Computed values

Compound, Space group, Case, Method, Remark, Result
Lu3TaO7, C222_1, F_O center, the study of a defect in HSE06 (in r2SCAN's lattice), -, donor level below the CBM (HSE06) 1.36 eV; HSE06 defect acceptor level above the VBM 3.76 eV; deepest defect level from the nearest band edge (HSE06) 1.36 eV
alacranite (As8S9), -, Sb_S center, the study of a defect in HSE06 (with r2SCAN+rVV10's lattice and size correction), -, donor level below the CBM (HSE06) 1.41 eV; HSE06 defect acceptor level above the VBM 1.82 eV; deepest defect level from the nearest band edge (HSE06) 1.05 eV
La4Ga2O9, P2_1/c, Sn_Ga center, the study of a defect in HSE06 (with r2SCAN's lattice and size correction), -, donor level below the CBM (HSE06) 1.92 eV; HSE06 defect acceptor level above the VBM 3.47 eV; deepest defect level from the nearest band edge (HSE06) 1.92 eV
ordered AlSb0.25As0.75, P-43m, Se_As center, a hydrogen-like model (on r2SCAN+rVV10's band mass), a hydrogen-like estimate, donor level below the CBM (HSE06) 0.03 eV; deepest defect level from the nearest band edge (HSE06) 0.03 eV
NdSb3Se6, P2_1/m, Sb_i center, the study of a defect in HSE06 (with r2SCAN+rVV10's lattice and size correction), 4f levels left out, donor level below the CBM (HSE06) 0.48 eV; HSE06 defect acceptor level above the VBM 0.66 eV; deepest defect level from the nearest band edge (HSE06) 0.48 eV
CdBeSe2, Pna21, In on Be's site, the study of a defect in HSE06 (with r2SCAN's lattice and size correction), -, donor level below the CBM (HSE06) 0.10 eV; HSE06 defect acceptor level above the VBM 2.71 eV; deepest defect level from the nearest band edge (HSE06) 0.10 eV
monoclinic Y2MoO6, -, Sn_Y center, the study of a defect in HSE06 (with r2SCAN's lattice and size correction), -, donor level below the CBM (HSE06) 0.68 eV; deepest defect level from the nearest band edge (HSE06) 0.68 eV
hafnium dioxide, Pca2_1, Se_Hf center, the study of a defect in HSE06 (with r2SCAN's lattice and size correction), -, donor level below the CBM (HSE06) 4.83 eV; HSE06 defect acceptor level above the VBM 3.60 eV; deepest defect level from the nearest band edge (HSE06) 2.49 eV
Cd2OS, I-42d, Bi_Cd center, a hydrogen-like model (on r2SCAN's band mass), a hydrogen-like estimate, donor level below the CBM (HSE06) 0.01 eV; deepest defect level from the nearest band edge (HSE06) 0.01 eV
KNaO, P4/nmm, N on O's site, the study of a defect in HSE06 (on r2SCAN+rVV10's structures), -, donor level below the CBM (HSE06) 2.99 eV; HSE06 defect acceptor level above the VBM 2.90 eV; deepest defect level from the nearest band edge (HSE06) 1.05 eV
Sr7W4O19, C2/m, Rh_Sr center, the study of a defect in HSE06 (with r2SCAN's lattice and size correction), -, donor level below the CBM (HSE06) 1.85 eV; HSE06 defect acceptor level above the VBM 2.72 eV; deepest defect level from the nearest band edge (HSE06) 1.85 eV
Ca3MoO6, R-3, Ca_i center, the study of a defect in HSE06 (with r2SCAN's lattice and size correction), -, donor level below the CBM (HSE06) 0.88 eV; deepest defect level from the nearest band edge (HSE06) 1.18 eV